Simulation summary

Q: What does PBE give for the (11-20) facet of FeCoSi4 (R-3m) (d_slab = 3.8 Å) (remark: doubtful)?
A: The average nearest-neighbor distance is 2.286 Å, the film thickness measured between the outermost atomic centers is 2.079 Å and the minimum nearest-neighbour distance is 2.277 Å.

Task: estimate the PBE result for the (001) surface of Mg3Ru2 (P4132) (7.0 Å film).
Answer: average nearest-neighbor distance 2.626 Å, film thickness measured between the outermost atomic centers 6.497 Å and minimum nearest-neighbour distance 2.412 Å

Q: What does PBEsol give for the (001) surface of orthorhombic LaGaO3 (Pnma) (5.5 Å film)?
A: The average nearest-neighbor distance is 2.015 Å, the film thickness measured between the outermost atomic centers is 4.594 Å and the minimum nearest-neighbour distance is 1.891 Å.

Q: What does PBEsol give for the (010) facet of Y2Re2AlSb (Amm2) (d_slab = 4.2 Å)?
A: The average nearest-neighbor distance is 2.668 Å, the film thickness measured between the outermost atomic centers is 3.954 Å and the minimum nearest-neighbour distance is 2.386 Å.

Q: What does PBE give for the (010) facet of FeCoB2 (Amm2) (d_slab = 5.7 Å)?
A: The average nearest-neighbor distance is 1.923 Å, the film thickness measured between the outermost atomic centers is 4.264 Å and the minimum nearest-neighbour distance is 1.769 Å.

Task: estimate the LDA result for the (001) surface of BaCO3 (Pnma) (17.7 Å film).
Answer: average nearest-neighbor distance 1.564 Å, film thickness measured between the outermost atomic centers 16.10 Å and minimum nearest-neighbour distance 1.277 Å

Q: What does PBE give for a (110) film of In (thickness of about 15 Å, with substitution of the outermost In by Al)?
A: The average nearest-neighbor distance is 3.148 Å, the thickness excluding van der Waals radii is 11.29 Å and the nearest-neighbour distance from a substitution site to the rest of the slab is 3.059 Å.

Q: What does PBEsol give for the (100) facet of epsilon-Cu3Sn (Pmmn) (d_slab = 6.4 Å)?
A: The average nearest-neighbor distance is 2.603 Å, the film thickness measured between the outermost atomic centers is 4.739 Å and the minimum nearest-neighbour distance is 2.523 Å.

Q: What does PBE+D3(BJ) give for a sheet of ordered ZrSnS2.5Se1.5 (Pm) (1L nanosheet)?
A: The average nearest-neighbor distance is 2.561 Å, the thickness excluding van der Waals radii is 3.162 Å, the a-axis lattice constant is 6.502 Å and the b-axis length is 7.365 Å.

Task: estimate the r2SCAN result for the (110) facet of TiRuTe (F-43m) (d_slab = 8.6 Å).
Answer: average nearest-neighbor distance 2.513 Å, film thickness measured between the outermost atomic centers 6.996 Å and minimum nearest-neighbour distance 2.356 Å

Q: What does PBEsol give for the (110) facet of GeNiSi (F-43m) (d_slab = 3.9 Å)?
A: The average nearest-neighbor distance is 2.321 Å, the film thickness measured between the outermost atomic centers is 2.142 Å and the minimum nearest-neighbour distance is 2.281 Å.

Task: estimate the PBEsol result for the (11-20) facet of RuIr (R-3m) (d_slab = 6.7 Å).
Answer: average nearest-neighbor distance 2.570 Å, film thickness measured between the outermost atomic centers 5.111 Å and minimum nearest-neighbour distance 2.552 Å

Q: What does PBEsol give for the (11-20) facet of ordered In0.5Ga0.5N (P3m1) (d_slab = 8.4 Å)?
A: The average nearest-neighbor distance is 1.957 Å, the film thickness measured between the outermost atomic centers is 7.047 Å and the minimum nearest-neighbour distance is 1.849 Å.

Task: estimate the PBE result for the (11-20) facet of ordered In0.5Ga0.5As0.5Sb0.5 (P3m1) (d_slab = 8.7 Å).
Answer: average nearest-neighbor distance 2.572 Å, film thickness measured between the outermost atomic centers 7.129 Å and minimum nearest-neighbour distance 2.448 Å

Task: estimate the PBE result for the (001) facet of W2MoSi6 (C222) (d_slab = 6.6 Å).
Answer: average nearest-neighbor distance 2.536 Å, film thickness measured between the outermost atomic centers 4.545 Å and minimum nearest-neighbour distance 2.454 Å

Q: What does PBE give for the (110) facet of RuNi (P4/mmm) (d_slab = 5.5 Å)?
A: The average nearest-neighbor distance is 2.538 Å, the film thickness measured between the outermost atomic centers is 3.560 Å and the minimum nearest-neighbour distance is 2.528 Å.

Q: What does PBEsol give for the (111) facet of Mn3Ge (Pm-3m) (d_slab = 4.1 Å)?
A: The average nearest-neighbor distance is 2.353 Å, the film thickness measured between the outermost atomic centers is 2.548 Å and the minimum nearest-neighbour distance is 2.281 Å.

Task: estimate the PBE result for a (11-20) film of YAlO3 (thickness of about 11 Å, with substitution of the outermost O by S).
Answer: average nearest-neighbor distance 1.996 Å, thickness excluding van der Waals radii 11.23 Å and nearest-neighbour distance from a substitution site to the rest of the slab 2.305 Å

Q: What does PBEsol give for a (11-20) film of In2PSb (about 9 Å thick ({110} on the underlying cubic axes), with Bi for the outermost Sb)?
A: The average nearest-neighbor distance is 2.608 Å, the thickness excluding van der Waals radii is 7.914 Å and the nearest-neighbour distance from a substitution site to the rest of the slab is 2.859 Å.

Q: What does PBE give for the (11-20) facet of CuGaPCl (R3m) (d_slab = 7.7 Å)?
A: The average nearest-neighbor distance is 2.242 Å, the film thickness measured between the outermost atomic centers is 6.527 Å and the minimum nearest-neighbour distance is 2.191 Å.

Task: estimate the LDA result for the (110) surface of ZnTe (F-43m) (6.4 Å film).
Answer: average nearest-neighbor distance 2.547 Å, film thickness measured between the outermost atomic centers 4.572 Å and minimum nearest-neighbour distance 2.533 Å

Task: estimate the PBEsol result for the (100) facet of PbBr2 (P4_2/mnm) (d_slab = 10.6 Å).
Answer: average nearest-neighbor distance 2.917 Å, film thickness measured between the outermost atomic centers 8.955 Å and minimum nearest-neighbour distance 2.880 Å

Q: What does PBEsol give for the (11-20) facet of InGaAlSb3 (P3m1) (d_slab = 4.4 Å)?
A: The average nearest-neighbor distance is 2.652 Å, the film thickness measured between the outermost atomic centers is 3.084 Å and the minimum nearest-neighbour distance is 2.607 Å.

Q: What does PBEsol give for the (11-20) facet of millerite (NiS) (R3m) (d_slab = 14.1 Å)?
A: The average nearest-neighbor distance is 2.195 Å, the film thickness measured between the outermost atomic centers is 12.76 Å and the minimum nearest-neighbour distance is 2.164 Å.

Q: What does LDA give for the (110) surface of rock-salt LaSe (Fm-3m) (10.6 Å film)?
A: The average nearest-neighbor distance is 2.934 Å, the film thickness measured between the outermost atomic centers is 8.578 Å and the minimum nearest-neighbour distance is 2.856 Å.

Q: What does PBEsol give for the (100) surface of Hf3Zr2TiN6 (C2/m) (14.2 Å film)?
A: The average nearest-neighbor distance is 2.162 Å, the film thickness measured between the outermost atomic centers is 12.54 Å and the minimum nearest-neighbour distance is 2.037 Å.

Q: What does PBEsol give for the (11-20) facet of NaBiSSe (R3m) (d_slab = 6.1 Å)?
A: The average nearest-neighbor distance is 2.691 Å, the film thickness measured between the outermost atomic centers is 4.152 Å and the minimum nearest-neighbour distance is 2.479 Å.

Task: estimate the PBEsol result for the (001) facet of TiTaSi4 (P2/c) (d_slab = 6.2 Å).
Answer: average nearest-neighbor distance 2.454 Å, film thickness measured between the outermost atomic centers 5.521 Å and minimum nearest-neighbour distance 2.388 Å

Task: estimate the PBEsol result for the (0001) facet of SnO2 (P3_121) (d_slab = 10.4 Å).
Answer: average nearest-neighbor distance 1.939 Å, film thickness measured between the outermost atomic centers 8.164 Å and minimum nearest-neighbour distance 1.916 Å

Q: What does PBE+D3(BJ) give for a sheet of α-SnO (3-layer stack)?
A: The average nearest-neighbor distance is 2.247 Å, the thickness excluding van der Waals radii is 11.91 Å and the average interlayer distance d is 4.783 Å.

Task: estimate the PBEsol result for the (11-20) surface of w-BN (P63mc) (6.4 Å film).
Answer: average nearest-neighbor distance 1.491 Å, film thickness measured between the outermost atomic centers 5.012 Å and minimum nearest-neighbour distance 1.413 Å

Task: estimate the PBEsol result for the (100) facet of Hg2MgS2Se (I-4m2) (d_slab = 8.4 Å).
Answer: average nearest-neighbor distance 2.478 Å, film thickness measured between the outermost atomic centers 6.813 Å and minimum nearest-neighbour distance 2.402 Å